Calculated properties

Task: estimate the ωB97M-V//r2SCAN+rVV10 result for MeSH adsorbed on hydroxylated monoclinic HfO2(-111), with 2.3 terminal OH and 2.3 bridging OH per nm² (coverage 0.76 per nm², intact) (remark: not checked against measurements).
Answer: adsorption energy (negative if bound) -1.02 eV

Q: What does HSE06-D3//r2SCAN+rVV10 give for CoCp(CO)2 adsorbed on bare Si(100), with buckled dimers (p(2×2)) (intact molecule, surface coverage 0.85 nm^-2) (remark: the same calculation in r2SCAN+rVV10 missed its lab check; partly dissociated, with a bond stretched by over 18%)?
A: The adsorption energy (negative if bound) is -2.11 eV.

Task: estimate the r2SCAN+rVV10//rev-vdW-DF2 result for Al(CH3)ClF on Al-terminated γ-TiAl(110) (remark: the same calculation in rev-vdW-DF2 missed its lab check; the slab's lower magnetic state isn't used).
Answer: adsorption energy (negative if bound) -2.02 eV and formation energy (against Al(s), CH4(g), HCl(g), HF(g) and H2(g)) -3.81 eV

Q: What does RPBE//rev-vdW-DF2 give for adsorbed CH2CHCCH on Al/Ir-terminated IrAl(110) (remark: the same calculation in rev-vdW-DF2 missed its lab check)?
A: The adsorption energy (negative if bound) is -1.78 eV and the formation energy (against CH4(g) and H2(g)) is 5.34 eV.

Task: estimate the r2SCAN+rVV10 result for MoOCl4-adsorbed hydroxylated m-ZrO2 (-111) surface, 4.5 bridging OH groups/nm² (intact molecule, surface coverage 0.75 nm^-2) (remark: not checked against measurements; a bond of the surface opens).
Answer: adsorption energy (negative if bound) -2.44 eV

Q: What does RPA+rSE@PBEsol//r2SCAN+rVV10 give for ZrCl4 adsorbed at the hydroxylated (001) surface of anatase TiO2, with a terminal OH density of 4.7 nm⁻² (intact molecule, surface coverage 0.78 nm^-2) (remark: not checked against measurements; the real surface's reconstruction is left out)?
A: The adsorption energy (negative if bound) is -2.94 eV.

Q: What does ωB97M-V//r2SCAN+rVV10 give for C2H4 adsorbed at the a-Si3N4 surface with 4.3 nm⁻² NH2 and 4.3 nm⁻² NH (intact molecule, surface coverage 0.86 nm^-2) (remark: not checked against measurements; one small patch, and a learned potential made the glass; the surface is metastable, as it has a lower form; at best metastable, as a reacted form is lower in r2SCAN+rVV10)?
A: The adsorption energy (negative if bound) is -0.36 eV.

Task: estimate the vdW-DF2 result for adsorbed Si2Cl6 on the O-terminated TiN(111) surface, where O fully occupies the next N layer and every third O carries one H (intact molecule, surface coverage 1.08 nm^-2) (remark: not checked against measurements; an idealized termination).
Answer: adsorption energy (negative if bound) -0.65 eV

Task: estimate the rev-vdW-DF2//r2SCAN+rVV10 result for atomic H adsorbed on amorphous SiO2 with 4.1 F per nm² (0.69 adsorbates per nm²) (remark: not checked against measurements; distant slab atoms move, so it may depend on the cell's size; one small patch, and a learned potential made the glass; the surface is metastable, as it has a lower form; a bond of the surface opens).
Answer: adsorption energy (negative if bound) -0.49 eV and adsorption energy (against half a free H2 molecule) 1.93 eV

Q: What does r2SCAN+rVV10 give for tricarbonyl(2,3-dimethylbutadiene)ruthenium adsorbed on bare Ru(0001) (intact molecule, surface coverage 0.99 nm^-2) (remark: this method missed its lab check; at best metastable, as a reacted form is lower in r2SCAN+rVV10)?
A: The adsorption energy (negative if bound) is -4.14 eV.

Q: What does ωB97M-V//r2SCAN+rVV10 give for CoCp2 adsorbed on bare Si0.5Ge0.5(100), with buckled dimers (p(2×2)) (coverage 0.82 per nm², intact) (remark: the same calculation in r2SCAN+rVV10 missed its lab check; partly dissociated, with a bond stretched by over 18%; one random arrangement of the alloy)?
A: The adsorption energy (negative if bound) is -1.76 eV.

Task: estimate the ωB97M-V//r2SCAN+rVV10 result for HBr adsorbed on germanium (100)-(2×1) with one OH and one H on every dimer, the OH groups lined up on the same side of the row (intact molecule, surface coverage 0.78 nm^-2) (remark: not checked against measurements; at best metastable, as a reacted form is lower in r2SCAN+rVV10).
Answer: adsorption energy (negative if bound) -0.32 eV

Q: What does RPA@PBEsol//r2SCAN+rVV10 give for H2S adsorbed on the fluorinated α-Al2O3(0001) surface with a bridging F density of 15.3 nm⁻² (intact molecule, surface coverage 0.73 nm^-2) (remark: not checked against measurements)?
A: The adsorption energy (negative if bound) is -0.10 eV.

Task: estimate the optB88-vdW//rev-vdW-DF2 result for SiH2Cl2/Cu(111) (remark: the same calculation in rev-vdW-DF2 missed its lab check).
Answer: adsorption energy (negative if bound) -0.36 eV and formation energy (against HCl(g), SiH4(g) and H2(g)) -2.00 eV

Q: What does HSE06-D3//r2SCAN+rVV10 give for WF6 on GaN(0001) where each top Ga atom carries either OH (three in four) or H2O (one in four) (intact molecule, surface coverage 0.95 nm^-2) (remark: not checked against measurements; the slab has an unscreened polarization field; the surface is metastable, as it has a lower form; a bond of the surface opens)?
A: The adsorption energy (negative if bound) is -1.71 eV.

Q: What does r2SCAN+rVV10//rev-vdW-DF2 give for Mo(PF3)6 adsorbed on Si-terminated Mo3Si(110) (remark: the same calculation in rev-vdW-DF2 missed its lab check)?
A: The adsorption energy (negative if bound) is -0.65 eV and the formation energy (against Mo(s), HF(g), PH3(g) and H2(g)) is -13.39 eV.

Task: estimate the r2SCAN+rVV10//rev-vdW-DF2 result for surface-bound HI on aluminum-terminated θ-CuAl2(001) (remark: the same calculation in rev-vdW-DF2 missed its lab check; some starts fell apart, so it may be short-lived).
Answer: adsorption energy (negative if bound) -0.31 eV

Q: What does RPBE//rev-vdW-DF2 give for CH3CH2CH3 adspecies on the Si termination of NbSi2(10-12) (remark: the same calculation in rev-vdW-DF2 missed its lab check)?
A: The adsorption energy (negative if bound) is 0.16 eV and the formation energy (against CH4(g) and H2(g)) is 1.76 eV.

Task: estimate the HSE06-D3//r2SCAN+rVV10 result for TiF4 on a free-standing MoS2 monolayer (intact molecule, surface coverage 0.72 nm^-2) (remark: not checked against measurements).
Answer: adsorption energy (negative if bound) -0.47 eV

Q: What does rev-vdW-DF2//r2SCAN+rVV10 give for BuPO3H2 adsorbed on bare α-MoO3(010) (coverage 0.77 per nm², intact) (remark: not checked against measurements)?
A: The adsorption energy (negative if bound) is -0.78 eV.

Task: estimate the ωB97M-V//r2SCAN+rVV10 result for atomic O adsorbed on fluorinated bixbyite In2O3(111), with 3.4 bridging F per nm² (0.56 adsorbates per nm²) (remark: not checked against measurements; a bond of the surface opens).
Answer: adsorption energy (negative if bound) -2.00 eV and adsorption energy (against half a free O2 molecule) 0.67 eV

Q: What does vdW-DF2 give for Sn(NMe2)4 adsorbed on bare Ir(111) (intact molecule, surface coverage 0.98 nm^-2) (remark: the same calculation in r2SCAN+rVV10 missed its lab check; partly dissociated, with a bond stretched by over 18%; at best metastable, as a reacted form is lower in r2SCAN+rVV10)?
A: The adsorption energy (negative if bound) is -2.81 eV.

Q: What does rev-vdW-DF2 give for Al(CH3CH(CH2)CH3)3 adsorbed on Al/Ni-terminated NiAl(110) precovered with 12.2 Al per nm² (supercell area of 1.64 nm²) (remark: this method missed its lab check on clean surfaces)?
A: The adsorption energy (negative if bound) is -1.15 eV.

Q: What does rev-vdW-DF2 give for Ru(acac)3 adsorbed on Al-terminated RuAl(100) (acac: acetylacetonate) (remark: this method missed its lab check)?
A: The adsorption energy (negative if bound) is -3.49 eV and the formation energy (against Ru(s), CH4(g), H2O(g) and H2(g)) is 13.58 eV.

Q: What does optB88-vdW//rev-vdW-DF2 give for CH3NH2 on the Sc/Si-terminated ScSi(010) surface (c < a < b setting) (remark: the same calculation in rev-vdW-DF2 missed its lab check; the program warned about an electronic state)?
A: The adsorption energy (negative if bound) is -1.21 eV and the formation energy (against CH4(g), NH3(g) and H2(g)) is -0.18 eV.

Q: What does r2SCAN+rVV10//rev-vdW-DF2 give for SiH3N(CH3)2 adsorbed on Co/Si-terminated CoSi(100) precovered with 1.3 iPr-amd per nm² (1.56 nm² cell, iPr-amd: N,N'-diisopropylacetamidinate) (remark: the same calculation in rev-vdW-DF2 missed its lab check on clean surfaces; it may split as it lands; the slab's lower magnetic state isn't used)?
A: The adsorption energy (negative if bound) is -1.44 eV.

Q: What does r2SCAN+rVV10//rev-vdW-DF2 give for atomic I adsorbed on Si-terminated C49-TiSi2(021) (axes a < c < b) (remark: the same calculation in rev-vdW-DF2 missed its lab check)?
A: The adsorption energy (negative if bound) is -2.89 eV and the formation energy (against HI(g) and H2(g)) is -1.79 eV.

Q: What does rev-vdW-DF2 give for MoBr4* on B-precovered Mo(110), 23.2 B nm⁻² (supercell area of 1.12 nm²) (remark: this method missed its lab check on clean surfaces)?
A: The adsorption energy (negative if bound) is -0.69 eV.

Q: What does RPBE//rev-vdW-DF2 give for CH2CHNH2 adspecies on the Si termination of NiSi2(111) (remark: the same calculation in rev-vdW-DF2 missed its lab check)?
A: The adsorption energy (negative if bound) is -0.26 eV and the formation energy (against CH4(g), NH3(g) and H2(g)) is 2.76 eV.

Q: What does ωB97M-V//r2SCAN+rVV10 give for MoCl5 adsorbed on the clean InP(110) surface (intact molecule, surface coverage 0.68 nm^-2) (remark: the same calculation in r2SCAN+rVV10 missed its lab check; partly dissociated, with a bond stretched by over 18%)?
A: The adsorption energy (negative if bound) is -2.80 eV.